Simulation summary

Compound & Symmetry & Case & Functional & Remark & Surface formation energy [J/m^2] \\
\hline
Mg3CrGa12As16 & I-43m & (100) surface & r²SCAN+rVV10 & - & 1.00 \\
TiV$_{47}$Ga$_{15}$BC$_{16}$(101) surface & Pm, no. 6 & - & DFT (r2SCAN) & - & 2.27 \\
AlZr$_{4}$N$_{3}$(10-11) surface & P6$_{3}$/mmc, no. 194 & - & DFT (r2SCAN) & - & 2.00 \\
Ru$_{2}$TaIn(111) surface & Fm-3m, no. 225 & - & r²SCAN+rVV10 & - & 3.26 \\
AuInO$_{2}$(01-15) surface & R-3m, no. 166 & - & r²SCAN+rVV10 & - & 1.22 \\
AgIn$_{23}$Sb$_{8}$S$_{48}$(100) surface & Pm, no. 6 & - & DFT (r2SCAN) & - & 0.20 \\
KCuIn$_{2}$S$_{4}$(10-14) surface & R3m, no. 160 & - & r²SCAN+rVV10 & - & 0.42 \\
MnCo$_{5}$Pt$_{4}$(001) surface & Cmcm, no. 63 & - & DFT (r2SCAN) & - & 1.78 \\
ordered Cd$_{0.75}$Zn$_{0.25}$S(310) surface & P-43m, no. 215 & - & DFT (r2SCAN) & perhaps lowered by a distortion & 0.65 \\
W$_{3}$IrB$_{3}$(114) surface & Cmcm, no. 63 & - & DFT (r2SCAN) & - & 2.64 \\
AlB2-type MgB2 & P6/mmm & (11-22) surface & DFT (r2SCAN) & - & 1.99 \\
KAg$_{2}$VS$_{4}$(301) surface & I-42m, no. 121 & - & DFT (r2SCAN) & - & 0.29 \\
LaB$_{2}$C$_{2}$(102) surface & P4/mbm, no. 127 & - & r²SCAN+rVV10 & - & 1.95 \\
Na$_{2}$Sr$_{4}$(O$_{2}$)$_{5}$(100) surface & P2$_{1}$/c, no. 14 & - & DFT (r2SCAN) & - & 0.35 \\
ScAg$_{3}$Hg$_{4}$(321) surface & Im-3m, no. 229 & - & DFT (r2SCAN) & - & 0.62 \\
La3AlN & P63/mmc & (11-22) surface & DFT (r2SCAN) & - & 0.96 \\
Cu$_{24}$Al$_{7}$As(111) surface & Pm-3m, no. 221 & - & DFT (r2SCAN) & - & 1.38 \\
Y$_{7}$CdGa$_{16}$(120) surface & Amm2, no. 38 & - & DFT (r2SCAN) & - & 1.01 \\
Rh2SbTe & P-6m2 & (10-10) surface & r²SCAN+rVV10 & - & 1.00 \\
ScHfOs$_{2}$(100) surface & Fm-3m, no. 225 & - & DFT (PBEsol) & - & 2.98 \\
CuHf2BTe2 & P3m1 & (0001) surface & DFT (r2SCAN) & - & 0.66 \\
RuIr & P-6m2 & (10-12) surface & DFT (r2SCAN) & - & 3.17 \\
Cs$_{4}$NaSnWO$_{3}$F$_{9}$(01-15) surface & R3m, no. 160 & - & DFT (r2SCAN) & - & 0.23 \\
BaGa$_{12}$O$_{19}$(10-13) surface & P6$_{3}$mc, no. 186 & - & DFT (r2SCAN) & may be polar & 1.82 \\
Zn$_{8}$Ga$_{4}$TaSb$_{3}$N$_{16}$(21-1) surface & P1, no. 1 & - & DFT (r2SCAN) & may be polar & 1.41 \\
ScZr$_{2}$Al(111) surface & P4/mmm, no. 123 & - & DFT (r2SCAN) & - & 1.63 \\
Gd$_{2}$V$_{2}$O$_{2}$Se$_{3}$(20-3) surface & C2/m, no. 12 & - & DFT (r2SCAN) & - & 0.67 \\
Ni$_{2}$BeAl(110) surface & Fm-3m, no. 225 & nonmagnetic calculation & DFT (r2SCAN) & - & 1.99 \\
CaCuAl(10-11) surface & P-6m2, no. 187 & - & DFT (r2SCAN) & - & 0.59 \\
LiNi$_{2}$Sn$_{2}$(02-21) surface & P-3m1, no. 164 & nonmagnetic calculation & DFT (r2SCAN) & - & 1.08 \\
Sc5Hf2Ta3Os10 & Immm & (110) surface & DFT (r2SCAN) & - & 3.05 \\
Hf$_{2}$OsSi$_{2}$(111) surface & P4/mbm, no. 127 & - & DFT (r2SCAN) & - & 2.25 \\